Computed values

Q: What does DFT-PBEsol give for MnPt3 (space group I4/mmm)?
A: The electrical resistivity along the a axis at 300 K is 16 micro-ohm cm and the electrical resistivity along the c axis at 300 K is 140 micro-ohm cm.

Q: What does DFT-r2SCAN give for ScAg2 (space group I4/mmm)?
A: The electrical resistivity along the a axis at 300 K is 9.0 micro-ohm cm and the electrical resistivity along the c axis at 300 K is 9.8 micro-ohm cm.

Q: What does DFT-PBEsol give for MnPt2 (space group I4_1/amd)?
A: The electrical resistivity along the a axis at 300 K is 15 micro-ohm cm and the electrical resistivity along the c axis at 300 K is 46 micro-ohm cm.

Q: What does DFT-r2SCAN give for α-V3S?
A: The electrical resistivity along the a axis at 300 K is 240 micro-ohm cm and the electrical resistivity along the c axis at 300 K is 130 micro-ohm cm.

Q: What does DFT-r2SCAN give for Y2ZrN3 (space group P-3m1)?
A: The electrical resistivity along the a axis at 300 K is 19 micro-ohm cm and the electrical resistivity along the c axis at 300 K is 34 micro-ohm cm.

Task: estimate the PBEsol + SOC result for 1T-NiTe2 (space group P-3m1).
Answer: electrical resistivity along the a axis at 300 K 18 micro-ohm cm and electrical resistivity along the c axis at 300 K 20 micro-ohm cm

Q: What does DFT-r2SCAN give for β1-NiZn (space group P4/mmm)?
A: The electrical resistivity along the a axis at 300 K is 5.0 micro-ohm cm and the electrical resistivity along the c axis at 300 K is 2.5 micro-ohm cm.

Q: What does DFT-r2SCAN give for LaPt (space group Cmcm)?
A: The electrical resistivity along the a axis at 300 K is 19 micro-ohm cm, the b-axis resistivity at 300 K is 25 micro-ohm cm and the electrical resistivity along the c axis at 300 K is 14 micro-ohm cm.

Task: estimate the DFT-r2SCAN result for Al5Si (space group Cmmm).
Answer: electrical resistivity along the a axis at 300 K 4.7 micro-ohm cm, b-axis resistivity at 300 K 5.1 micro-ohm cm and electrical resistivity along the c axis at 300 K 4.7 micro-ohm cm

Q: What does DFT-r2SCAN give for Ta2AlC MAX phase (space group P63/mmc)?
A: The electrical resistivity along the a axis at 300 K is 9.7 micro-ohm cm and the electrical resistivity along the c axis at 300 K is 53 micro-ohm cm.
In the lab, it shows a resistivity of 23 μΩ cm (273 K) and a resistivity of 25.6 μΩ cm (ceramic).

Task: estimate the DFT-r2SCAN result for La2RhSi3 (space group P6/mmm).
Answer: electrical resistivity along the a axis at 300 K 42 micro-ohm cm and electrical resistivity along the c axis at 300 K 44 micro-ohm cm

Task: estimate the PBEsol + SOC result for HfNiCuSi2 (space group I-4m2).
Answer: electrical resistivity along the a axis at 300 K 12 micro-ohm cm and electrical resistivity along the c axis at 300 K 12 micro-ohm cm

Task: estimate the DFT-r2SCAN result for NbNiAs (space group Pnma).
Answer: electrical resistivity along the a axis at 300 K 30 micro-ohm cm, b-axis resistivity at 300 K 38 micro-ohm cm and electrical resistivity along the c axis at 300 K 29 micro-ohm cm

Task: estimate the DFT-PBEsol result for ScMnPt6 (space group P4/mmm).
Answer: electrical resistivity along the a axis at 300 K 14 micro-ohm cm and electrical resistivity along the c axis at 300 K 18 micro-ohm cm

Task: estimate the DFT-r2SCAN result for Nb4CoSi (space group P4/mcc).
Answer: electrical resistivity along the a axis at 300 K 120 micro-ohm cm and electrical resistivity along the c axis at 300 K 80 micro-ohm cm